{"formula": "amorphous Al₂O₃ surface of 7.2 OH/nm² carrying the O-MoO₂Br* product of the MoO₂Br₂ step O-H* + MoO₂Br₂ → O-MoO₂Br* + HBr", "case": "reaction MoO2Br* + H2 → MoHOBr(OH)*, 1.11 nm² cell, gas at 10 Pa", "xc": "transition-state theory on HSE06-D3(BJ)//r²SCAN+rVV10", "remark": "not checked against measurements; one patch of a glass that a learned potential made; the product can fall back, so it assumes a further step that takes 1 s; the slab has a lower form; with estimated vibrations", "common logarithm of the net per-site reaction rate in s⁻¹ at 150 °C, competition from other reactions ignored": -16.2, "common logarithm of the net per-site reaction rate in s⁻¹ at 250 °C, competition from other reactions ignored": -14.3, "common logarithm of the net per-site reaction rate in s⁻¹ at 350 °C, competition from other reactions ignored": -13.8, "common logarithm of the net per-site reaction rate in s⁻¹ at 450 °C, competition from other reactions ignored": -13.5}
{"formula": "pristine (100) surface of TiN", "case": "reaction [C6H6N]* + ZnEt2 → Et* + [C6H6N]ZnEt (ZnEt2 = diethylzinc) at a full inhibitor layer of aniline (bound by aniline → C6H6N* + ½ H2; 4.5 per nm²), 1.78 nm² cell, gas at 10 Pa", "xc": "transition-state theory on optB88-vdW//r²SCAN+rVV10", "remark": "not checked against measurements; from a constrained structure, not a true saddle; with estimated vibrations", "common logarithm of the net per-site reaction rate in s⁻¹ at 150 °C, competition from other reactions ignored": -19.8, "common logarithm of the net per-site reaction rate in s⁻¹ at 250 °C, competition from other reactions ignored": -15.9, "common logarithm of the net per-site reaction rate in s⁻¹ at 350 °C, competition from other reactions ignored": -13.3}
{"formula": "bare Ru(0001)", "case": "reaction Ru(tmm)(CO)3 → C7H5O3Ru* + H* (by C-H scission; Ru(tmm)(CO)3 = tricarbonyl(trimethylenemethane)ruthenium) at a full inhibitor layer of diethyl disulfide (bound by Et2S2 → 2 C2H5S*; 2.5 per nm²), 1.57 nm² cell, gas at 10 Pa", "xc": "transition-state theory on optB88-vdW//r²SCAN+rVV10", "remark": "not checked against measurements; an unconfirmed saddle; assumes that the H is carried off; the inhibitors move aside, over an unknown barrier; with estimated vibrations", "common logarithm of the net per-site reaction rate in s⁻¹ at 150 °C, competition from other reactions ignored": -7.0, "common logarithm of the net per-site reaction rate in s⁻¹ at 250 °C, competition from other reactions ignored": -5.9, "common logarithm of the net per-site reaction rate in s⁻¹ at 350 °C, competition from other reactions ignored": -5.1}
{"formula": "methylated amorphous SiO2 (a model of SiOCH), with 2.8 Si-CH3 and 1.4 OH per nm²", "case": "reaction O-H* + Ni(dmap)2 → O-Ni(dmap)* + Hdmap (Ni(dmap)2 = bis(1-dimethylamino-2-propoxo)nickel), 1.45 nm² cell, gas at 10 Pa", "xc": "transition-state theory on r²SCAN+rVV10", "remark": "this method missed its lab check on sticking probabilities; a lower path may exist; a spin crossing wasn't calculated; one patch of a glass that a learned potential made; the slab may have a lower form", "common logarithm of the net per-site reaction rate in s⁻¹ at 150 °C, competition from other reactions ignored": 3.0, "common logarithm of the net per-site reaction rate in s⁻¹ at 250 °C, competition from other reactions ignored": 3.6, "common logarithm of the net per-site reaction rate in s⁻¹ at 350 °C, competition from other reactions ignored": 3.8, "common logarithm of the net per-site reaction rate in s⁻¹ at 450 °C, competition from other reactions ignored": 3.9}
{"formula": "a-HfO₂ with a surface OH coverage of 6.7 per nm²", "case": "reaction O-H* + Hf(OiPr)4 → O-Hf(OiPr)3* + iPrOH (Hf(OiPr)4 = tetraisopropoxohafnium) at a full inhibitor layer of (dimethylamino)trimethylsilane (bound by SiMe3(NMe2) + H* → SiC3H9* + C2H7N; 2.5 per nm²), 1.19 nm² cell, gas at 10 Pa", "xc": "transition-state theory on rev-vdW-DF2//r²SCAN+rVV10", "remark": "not checked against measurements; a surface atom is drawn up, over an unknown barrier; crowded by its periodic images; from a constrained structure, not a true saddle; one patch of a glass that a learned potential made; the top may be a constrained point on the way into the layer; with estimated vibrations", "common logarithm of the net per-site reaction rate in s⁻¹ at 150 °C, competition from other reactions ignored": -9.0, "common logarithm of the net per-site reaction rate in s⁻¹ at 250 °C, competition from other reactions ignored": -8.1, "common logarithm of the net per-site reaction rate in s⁻¹ at 350 °C, competition from other reactions ignored": -7.5}
{"formula": "bare WC(0001), ending in W", "case": "reaction MoO2Cl2 → MoOCl2* + O* at a full inhibitor layer of aniline (bound by aniline → C6H6N* + ½ H2; 3.4 per nm²), 0.88 nm² cell, gas at 10 Pa", "xc": "transition-state theory on r²SCAN+rVV10", "remark": "not checked against measurements; from a constrained structure, not a true saddle; the layer has a lower form; the product can fall back, so it assumes a further step that takes 1 s; the top may be a constrained point on the way into the layer; with estimated vibrations", "common logarithm of the net per-site reaction rate in s⁻¹ at 250 °C, competition from other reactions ignored": 4.2}
{"formula": "bare W(110)", "case": "reaction MoCl5 → MoCl4* + Cl* at a full inhibitor layer of FC6H4NH2 (bound by FC6H4NH2 → C6H5NF* + ½ H2; 2.7 per nm²), less one molecule per cell,, 1.48 nm² cell, gas at 10 Pa", "xc": "transition-state theory on rev-vdW-DF2//r²SCAN+rVV10", "remark": "not checked against measurements; the inhibitors move aside, over an unknown barrier; with estimated vibrations", "common logarithm of the net per-site reaction rate in s⁻¹ at 250 °C, competition from other reactions ignored": 4.1, "common logarithm of the net per-site reaction rate in s⁻¹ at 400 °C, competition from other reactions ignored": 4.1, "common logarithm of the net per-site reaction rate in s⁻¹ at 550 °C, competition from other reactions ignored": 4.0}
{"formula": "Si(110), with one H on each top Si atom", "case": "reaction Si-H* + Hf(NEtMe)4 → Si-NEtMe* + HfH(NEtMe)3 (Hf(NEtMe)4 = tetrakis(ethylmethylamido)hafnium), 1.25 nm² cell, gas at 10 Pa", "xc": "transition-state theory on r²SCAN+rVV10", "remark": "this method missed its lab check on sticking probabilities; crowded by its periodic images; from a constrained structure, not a true saddle; with estimated vibrations", "common logarithm of the net per-site reaction rate in s⁻¹ at 150 °C, competition from other reactions ignored": -12.1, "common logarithm of the net per-site reaction rate in s⁻¹ at 250 °C, competition from other reactions ignored": -10.3, "common logarithm of the net per-site reaction rate in s⁻¹ at 350 °C, competition from other reactions ignored": -9.1, "common logarithm of the net per-site reaction rate in s⁻¹ at 450 °C, competition from other reactions ignored": -8.2}
{"formula": "clean copper (111) surface", "case": "reaction [C2H2N3]* + Ru(EtCp)2 → EtCp* + [C2H2N3]Ru(EtCp)* (Ru(EtCp)2 = bis(ethylcyclopentadienyl)ruthenium) at a full inhibitor layer of 1,2,4-triazole (bound by triazole → C2H2N3* + ½ H2; 5.4 per nm²), 1.48 nm² cell, gas at 10 Pa", "xc": "transition-state theory on rev-vdW-DF2//r²SCAN+rVV10", "remark": "not checked against measurements; from a constrained structure, not a true saddle; its electronic state is in doubt; the final products' energy is unknown; with estimated vibrations", "common logarithm of the net per-site reaction rate in s⁻¹ at 150 °C, competition from other reactions ignored": -42.4, "common logarithm of the net per-site reaction rate in s⁻¹ at 250 °C, competition from other reactions ignored": -34.4, "common logarithm of the net per-site reaction rate in s⁻¹ at 350 °C, competition from other reactions ignored": -28.9}
{"formula": "a-WO₃ with 4.1 OH/nm² (W native oxide model)", "case": "reaction C4H10O3P* + H2O → BuPO3H2 + OH* at a full inhibitor layer of butylphosphonic acid (bound by BuPO3H2 + OH* → PC4H10O3* + H2O; 1.4 per nm²), 1.46 nm² cell, gas at 10 Pa", "xc": "transition-state theory on HSE06-D3(BJ)//r²SCAN+rVV10", "remark": "r2SCAN+rVV10 missed its lab check on layers' densities and losses; an approximate top, which may be no true saddle; an unconfirmed saddle; one patch of a glass that a learned potential made; with estimated vibrations", "common logarithm of the net per-site reaction rate in s⁻¹ at 150 °C, competition from other reactions ignored": -14.0, "common logarithm of the net per-site reaction rate in s⁻¹ at 250 °C, competition from other reactions ignored": -10.7, "common logarithm of the net per-site reaction rate in s⁻¹ at 350 °C, competition from other reactions ignored": -8.4, "common logarithm of the net per-site reaction rate in s⁻¹ at 450 °C, competition from other reactions ignored": -6.8}
{"formula": "wurtzite CoO(0001) with 5.7 bridging OH per nm² (a model of cobalt's native oxide), carrying the product of MoOF4 → MoOF3* + F*", "case": "reaction MoOF3* + H2 → MoHOF2* + HF, 1.40 nm² cell, gas at 10 Pa", "xc": "transition-state theory on optB88-vdW//r²SCAN+rVV10", "remark": "not checked against measurements; a lower path may exist; a spin crossing wasn't calculated; its electronic state is in doubt; the precursor's own reaction is doubtful; the products lie above the transition state; the saddle covers only part of the step; this method nearly closes the oxide's gap", "common logarithm of the net per-site reaction rate in s⁻¹ at 150 °C, competition from other reactions ignored": -13.8, "common logarithm of the net per-site reaction rate in s⁻¹ at 250 °C, competition from other reactions ignored": -10.1, "common logarithm of the net per-site reaction rate in s⁻¹ at 350 °C, competition from other reactions ignored": -7.7, "common logarithm of the net per-site reaction rate in s⁻¹ at 450 °C, competition from other reactions ignored": -6.0}
{"formula": "bare Mo(110)", "case": "reaction [CHO2]* + Mo(CO)6 → [CHO2]Mo(CO)5* + CO at a full inhibitor layer of HCOOH (bound by HCOOH → CHO2* + ½ H2; 7.2 per nm²), less one molecule per cell,, 1.54 nm² cell, gas at 10 Pa", "xc": "transition-state theory on optB88-vdW//r²SCAN+rVV10", "remark": "not checked against measurements; with estimated vibrations", "common logarithm of the net per-site reaction rate in s⁻¹ at 150 °C, competition from other reactions ignored": -12.3, "common logarithm of the net per-site reaction rate in s⁻¹ at 250 °C, competition from other reactions ignored": -10.7, "common logarithm of the net per-site reaction rate in s⁻¹ at 350 °C, competition from other reactions ignored": -9.5}
{"formula": "hydroxylated monoclinic ZrO2(-111), with 4.5 bridging OH per nm², carrying the product of O-H* + MoO2(acac)2 → O-MoO2(acac)* + Hacac", "case": "reaction MoO2(acac)* + H2 → MoHO(OH)(acac)*, 1.33 nm² cell, gas at 10 Pa", "xc": "transition-state theory on r²SCAN+rVV10", "remark": "not checked against measurements; the product can fall back, so it assumes a further step that takes 1 s; with estimated vibrations", "common logarithm of the net per-site reaction rate in s⁻¹ at 150 °C, competition from other reactions ignored": -17.3, "common logarithm of the net per-site reaction rate in s⁻¹ at 250 °C, competition from other reactions ignored": -16.2, "common logarithm of the net per-site reaction rate in s⁻¹ at 350 °C, competition from other reactions ignored": -15.4, "common logarithm of the net per-site reaction rate in s⁻¹ at 450 °C, competition from other reactions ignored": -14.9}